Calculated properties

Calculations on the reaction Ta((CH3)3CN)(N(CH3)2)3(NH3)* → Ta((CH3)3CN)(N(CH3)2)3* + NH3* on N-terminated ε-TaN(10-11) with harmonic transition-state theory on rev-vdW-DF2 (remark: this method missed its lab check on barriers; a pose with a barely broken bond is lower) yield a log10 of the forward rate constant in s⁻¹ (200 °C) of 10.4, a log10 of the forward rate constant in s⁻¹ (300 °C) of 11.0 and a log10 of the forward rate constant in s⁻¹ (400 °C) of 11.4.

Calculations on the reaction H2* → 2 H* on Al-terminated RuAl(100) precovered with 7.4 CH3 per nm² (1.07 nm² cell) with harmonic transition-state theory on r2SCAN+rVV10//rev-vdW-DF2 (remark: the same calculation in rev-vdW-DF2 missed its lab check on clean surfaces' barriers; a stray imaginary mode, so a lower structure may lie near) yield a log10 of the forward rate constant in s⁻¹ (200 °C) of 0.0, a log10 of the forward rate constant in s⁻¹ (300 °C) of 1.6 and a log10 of the forward rate constant in s⁻¹ (400 °C) of 2.7.

Calculations on the reaction MoH2Cp2* → MoH2(Cp)* + (Cp)* on Mo(110) precovered with 4.6 NH per nm² (slab cell with a surface area of 1.75 nm²) with harmonic transition-state theory on rev-vdW-DF2 (remark: this method missed its lab check on clean surfaces' barriers; an adsorbate's ring lies on the surface, and has nearly left its metal; may be too fast, as any rise to the separated fragments isn't counted) yield a log10 of the forward rate constant in s⁻¹ (200 °C) of 8.8, a log10 of the forward rate constant in s⁻¹ (300 °C) of 9.6 and a log10 of the forward rate constant in s⁻¹ (400 °C) of 10.1.

With harmonic transition-state theory on rev-vdW-DF2, we obtain for Ni(PF3)4* → Ni(PF3)3* + PF3* on the (110) face of NiAl, Al/Ni-terminated, with 1.8 PF3 nm⁻² preadsorbed (slab cell with a surface area of 1.64 nm²) (remark: this method missed its lab check on clean surfaces' barriers; may be too fast, as any rise to the separated fragments isn't counted) a log10 of the forward rate constant in s⁻¹ (200 °C) of 1.0, a log10 of the forward rate constant in s⁻¹ (300 °C) of 3.3, a log10 of the forward rate constant in s⁻¹ (400 °C) of 4.9 and a log10 of the reaction probability per collision from the gas (300 °C, if the layer doesn't block it) of -9.2.

Calculations on the H-elimination step cyclo[C(CH3)CH(O)CHCCH]* → cyclo[C(CH3)CCCHCH(O)]* + H* on an Ir(100) slab with harmonic transition-state theory on r2SCAN+rVV10//rev-vdW-DF2 (remark: the same calculation in rev-vdW-DF2 missed its lab check on barriers) yield a log10 of the forward rate constant in s⁻¹ (200 °C) of 9.3, a log10 of the forward rate constant in s⁻¹ (300 °C) of 10.0, a log10 of the forward rate constant in s⁻¹ (400 °C) of 10.5 and a log10 of the backward rate constant in s⁻¹ (300 °C, per site at unit coverages) of 7.6.

With harmonic transition-state theory on rev-vdW-DF2, we obtain for the reaction Zr(N(CH3)2)2(Cp)* → Zr(N(CH3)2)2* + (Cp)* on Al-terminated D023-ZrAl3(110) (remark: this method missed its lab check on barriers; the saddle has no imaginary mode on a rigid slab) a log10 of the forward rate constant in s⁻¹ (200 °C) of -10.0, a log10 of the forward rate constant in s⁻¹ (300 °C) of -5.9, a log10 of the forward rate constant in s⁻¹ (400 °C) of -2.9 and a log10 of the backward rate constant in s⁻¹ (300 °C, per site at unit coverages) of -1.0.

Calculations on the dissociation of adsorbed CH3C(N)NCH2O into adsorbed CH3C(N)NCH2 and O on Cu(111) with harmonic transition-state theory on rev-vdW-DF2 (remark: this method missed its lab check on barriers) yield a log10 of the forward rate constant in s⁻¹ (200 °C) of 6.4, a log10 of the forward rate constant in s⁻¹ (300 °C) of 7.5, a log10 of the forward rate constant in s⁻¹ (400 °C) of 8.4 and a log10 of the backward rate constant in s⁻¹ (300 °C, per site at unit coverages) of 11.3.

Calculations on CCHCHCO* → CHCHC* + CO* on Pt(111) with harmonic transition-state theory on RPBE//rev-vdW-DF2 yield a log10 of the forward rate constant in s⁻¹ (200 °C) of 2.6, a log10 of the forward rate constant in s⁻¹ (300 °C) of 4.4, a log10 of the forward rate constant in s⁻¹ (400 °C) of 5.7 and a log10 of the backward rate constant in s⁻¹ (300 °C, per site at unit coverages) of 2.4.

Calculations on the step Ru(acac)3* → Ru(CH3C(O)CHC(CH2)O)(acac)2* + H* on the (0001) face of ruthenium precovered by 15.7 Si atoms per nm² (1.59 nm² cell, acac: acetylacetonate) with harmonic transition-state theory on rev-vdW-DF2 (remark: this method missed its lab check on clean surfaces' barriers; the search may have missed a lower arrangement of the layer) yield a log10 of the forward rate constant in s⁻¹ (200 °C) of 5.8, a log10 of the forward rate constant in s⁻¹ (300 °C) of 7.0, a log10 of the forward rate constant in s⁻¹ (400 °C) of 7.8, a log10 of the backward rate constant in s⁻¹ (300 °C, per site at unit coverages) of -11.6 and a log10 of the reaction probability per collision from the gas (300 °C) of -3.5.

Calculations on SiH4_ads + F_ads → SiH3_ads + HF_ads on the Si-terminated tetragonal WSi2(112) surface pre-covered by 16.9 fluorine atoms per square nanometre (slab cell with a surface area of 1.24 nm²) with harmonic transition-state theory on r2SCAN+rVV10//rev-vdW-DF2 (remark: the same calculation in rev-vdW-DF2 missed its lab check on clean surfaces' barriers; the surface itself rearranges; the layer rearranges into a lower form than its reference; the layer has a lower arrangement that the search missed; the layer rearranges into a higher form than its reference, and a lower one may exist; may include a further rebuilding of the surface) yield a log10 of the forward rate constant in s⁻¹ (200 °C, per site at unit coverages) of -14.0, a log10 of the forward rate constant in s⁻¹ (300 °C, per site at unit coverages) of -9.7 and a log10 of the forward rate constant in s⁻¹ (400 °C, per site at unit coverages) of -6.6.

Calculations on the reaction Rh(EtCp)(chd)* → Rh(cyclo[C(CHCH3)CHCHCHCH])(chd)* + H* on Rh(211) precovered with 7.3 CO per nm² (1.78 nm² cell, chd: 1,3-cyclohexadiene) with harmonic transition-state theory on RPBE//rev-vdW-DF2 (remark: may be too fast, as any rise to the separated fragments isn't counted; the reactant is unbound in this method, so this means little) yield a log10 of the forward rate constant in s⁻¹ (200 °C) of 1.9, a log10 of the forward rate constant in s⁻¹ (300 °C) of 3.8 and a log10 of the forward rate constant in s⁻¹ (400 °C) of 5.0.

Calculations on the reaction CHN(CH)CH2CH2N* → CHN(CH)CH2CHN* + H* on Co/Si-terminated CoSi2(110) with harmonic transition-state theory on r2SCAN+rVV10//rev-vdW-DF2 (remark: the same calculation in rev-vdW-DF2 missed its lab check on barriers) yield a log10 of the forward rate constant in s⁻¹ (200 °C) of -0.5, a log10 of the forward rate constant in s⁻¹ (300 °C) of 1.9, a log10 of the forward rate constant in s⁻¹ (400 °C) of 3.6 and a log10 of the backward rate constant in s⁻¹ (300 °C, per site at unit coverages) of 8.2.